Calculated properties

formula & system & functional & remark & result \\
\hline
reaction Al(C2H5)2(Cp)* → Al(C2H5)2* + (Cp)* on Al-terminated γ-TiAl(110) & - & harmonic transition-state theory on RPBE//rev-vdW-DF2 & no saddle was found on the path; a reactant or product has no intact minimum; further bonds break past the saddle; the reactant is unbound in this method, so this means little & log10 of the forward rate constant in s⁻¹ (200 °C) 11.3; log10 of the forward rate constant in s⁻¹ (300 °C) 11.7; log10 of the forward rate constant in s⁻¹ (400 °C) 12.1 \\
reaction Rh(acac)(cod)* → Rh(CH3C(O)CHC(CH2)O)(cod)* + H* on Rh(111) precovered with 2.5 CH3 per nm² & 1.57 nm² cell, acac: acetylacetonate, cod: 1,5-cyclooctadiene & harmonic transition-state theory on rev-vdW-DF2 & this method missed its lab check on clean surfaces' barriers; the layer rearranges into a higher form than its reference, and a lower one may exist; the search may have missed a lower arrangement of the layer; may be too fast, as any rise to the separated fragments isn't counted & log10 of the forward rate constant in s⁻¹ (200 °C) 9.0; log10 of the forward rate constant in s⁻¹ (300 °C) 9.7; log10 of the forward rate constant in s⁻¹ (400 °C) 10.2 \\
reaction Al(CH3)2(Cp)* → Al(CH3)(Cp)* + CH3* on Al/Ni-terminated NiAl(110) & - & harmonic transition-state theory on optB88-vdW//rev-vdW-DF2 & the same calculation in rev-vdW-DF2 missed its lab check on barriers & log10 of the forward rate constant in s⁻¹ (200 °C) 11.3; log10 of the forward rate constant in s⁻¹ (300 °C) 11.7; log10 of the forward rate constant in s⁻¹ (400 °C) 12.0; log10 of the backward rate constant in s⁻¹ (300 °C, per site at unit coverages) 12.0; log10 of the reaction probability per collision from the gas (300 °C) 0.0 \\
dissociation of adsorbed Ru(CH2C(CH)CH2) into Ru* and CH2C(CH)CH2* on Ru(0001) & - & harmonic transition-state theory on RPBE//rev-vdW-DF2 & - & log10 of the forward rate constant in s⁻¹ (200 °C) 5.6; log10 of the forward rate constant in s⁻¹ (300 °C) 7.0; log10 of the forward rate constant in s⁻¹ (400 °C) 7.9; log10 of the backward rate constant in s⁻¹ (300 °C, per site at unit coverages) 8.9 \\
decomposition of adsorbed Mo(NH2)(CO)5 to adsorbed Mo(CO)5 and NH2 over the Mo/N-terminated (001) surface of β-Mo2N & - & harmonic transition-state theory on rev-vdW-DF2 & this method missed its lab check on barriers & log10 of the forward rate constant in s⁻¹ (200 °C) 3.2; log10 of the forward rate constant in s⁻¹ (300 °C) 5.1; log10 of the forward rate constant in s⁻¹ (400 °C) 6.5; log10 of the backward rate constant in s⁻¹ (300 °C, per site at unit coverages) -7.6 \\
the reaction CH3CCCCH3* + O* → CH3CCCCH2* + OH* on Mo(110) & - & harmonic transition-state theory on RPBE//rev-vdW-DF2 & - & log10 of the forward rate constant in s⁻¹ (200 °C, per site at unit coverages) -2.9; log10 of the forward rate constant in s⁻¹ (300 °C, per site at unit coverages) -0.2; log10 of the forward rate constant in s⁻¹ (400 °C, per site at unit coverages) 1.7; log10 of the backward rate constant in s⁻¹ (300 °C, per site at unit coverages) 9.2 \\
CH2C* ⟶ CH2* + C* dissociation on the Si-terminated (111) facet of TiSi2 (C54 phase) & - & harmonic transition-state theory on r²SCAN+rVV10//rev-vdW-DF2 & the same calculation in rev-vdW-DF2 missed its lab check on barriers & log10 of the forward rate constant in s⁻¹ (200 °C) -0.1; log10 of the forward rate constant in s⁻¹ (300 °C) 2.2; log10 of the forward rate constant in s⁻¹ (400 °C) 3.9 \\
Al(CH3CH(CH3)O)(C2H5)* → Al(C2H5)* + CH3CH(CH3)O* on the Al-terminated Al3Ti(110) surface & - & harmonic transition-state theory on RPBE//rev-vdW-DF2 & the saddle has no imaginary mode on a rigid slab & log10 of the forward rate constant in s⁻¹ (200 °C) 6.5; log10 of the forward rate constant in s⁻¹ (300 °C) 7.5; log10 of the forward rate constant in s⁻¹ (400 °C) 8.3; log10 of the backward rate constant in s⁻¹ (300 °C, per site at unit coverages) 9.0 \\
CCN(ads) → CN(ads) + C(ads) on θ-CuAl2(001) with Al termination & - & harmonic transition-state theory on RPBE//rev-vdW-DF2 & the surface itself rearranges & log10 of the forward rate constant in s⁻¹ (200 °C) -8.9; log10 of the forward rate constant in s⁻¹ (300 °C) -5.0; log10 of the forward rate constant in s⁻¹ (400 °C) -2.3 \\
the reaction SiI2(CH3)2* → SiI(CH3)2* + I* on Cu(111) & - & harmonic transition-state theory on r²SCAN+rVV10//rev-vdW-DF2 & the same calculation in rev-vdW-DF2 missed its lab check on barriers & log10 of the forward rate constant in s⁻¹ (200 °C) 8.4; log10 of the forward rate constant in s⁻¹ (300 °C) 9.2; log10 of the forward rate constant in s⁻¹ (400 °C) 9.8; log10 of the reaction probability per collision from the gas (300 °C) -0.1 \\
the reaction Ti(HN(CH3)2)(N(CH3)2)(NH)* → Ti(N(CH3)2)(NH)* + HN(CH3)2* on N/Ti-terminated TiN(100) & - & harmonic transition-state theory on optB88-vdW//rev-vdW-DF2 & the same calculation in rev-vdW-DF2 missed its lab check on barriers & log10 of the forward rate constant in s⁻¹ (200 °C) 5.6; log10 of the forward rate constant in s⁻¹ (300 °C) 6.8; log10 of the forward rate constant in s⁻¹ (400 °C) 7.6; log10 of the backward rate constant in s⁻¹ (300 °C, per site at unit coverages) 8.1 \\
SiICH2CHCH2* → SiCH2CHCH2* + I* on Ni/Si-terminated NiSi(111) & - & harmonic transition-state theory on r²SCAN+rVV10//rev-vdW-DF2 & the same calculation in rev-vdW-DF2 missed its lab check on barriers; the surface itself rearranges; the saddle has no imaginary mode on a rigid slab & log10 of the forward rate constant in s⁻¹ (200 °C) 12.1; log10 of the forward rate constant in s⁻¹ (300 °C) 12.2; log10 of the forward rate constant in s⁻¹ (400 °C) 12.2 \\
the reaction H2O* → OH* + H* on Al-terminated Al3Ta(110) & - & harmonic transition-state theory on rev-vdW-DF2 & this method missed its lab check on barriers & log10 of the forward rate constant in s⁻¹ (200 °C) 8.5; log10 of the forward rate constant in s⁻¹ (300 °C) 9.2; log10 of the forward rate constant in s⁻¹ (400 °C) 9.7; log10 of the backward rate constant in s⁻¹ (300 °C, per site at unit coverages) 1.8; log10 of the reaction probability per collision from the gas (300 °C) -1.5 \\
BO* dissociation to B* and O* on the Si-terminated NiSi2(111) surface & - & harmonic transition-state theory on RPBE//rev-vdW-DF2 & - & log10 of the forward rate constant in s⁻¹ (200 °C) -10.0; log10 of the forward rate constant in s⁻¹ (300 °C) -5.9; log10 of the forward rate constant in s⁻¹ (400 °C) -3.1; log10 of the backward rate constant in s⁻¹ (300 °C, per site at unit coverages) 7.5 \\
the reaction SiHI2* → SiHI* + I* on Si-terminated tetragonal MoSi2(112) & - & harmonic transition-state theory on optB88-vdW//rev-vdW-DF2 & the same calculation in rev-vdW-DF2 missed its lab check on barriers & log10 of the forward rate constant in s⁻¹ (200 °C) 10.8; log10 of the forward rate constant in s⁻¹ (300 °C) 11.0; log10 of the forward rate constant in s⁻¹ (400 °C) 11.2; log10 of the backward rate constant in s⁻¹ (300 °C, per site at unit coverages) 7.4 \\
AlHCl2* → AlCl2* + H* on Al/Ir-terminated IrAl(110) & - & harmonic transition-state theory on optB88-vdW//rev-vdW-DF2 & the same calculation in rev-vdW-DF2 missed its lab check on barriers; a bond is so stretched that an adsorbate may be little more than its pieces & log10 of the forward rate constant in s⁻¹ (200 °C) 11.5; log10 of the forward rate constant in s⁻¹ (300 °C) 11.8; log10 of the forward rate constant in s⁻¹ (400 °C) 12.1 \\